Computed values

We ran PBE on the (11-20) surface plane of In₂MgN₂ [R-3m, #166] (film thickness 6.7 Å) and found that its average distance from each atom to its closest neighbor is 2.148 Å, its extent of the slab's atomic coordinates along the surface normal is 5.297 Å and its shortest interatomic contact is 2.105 Å.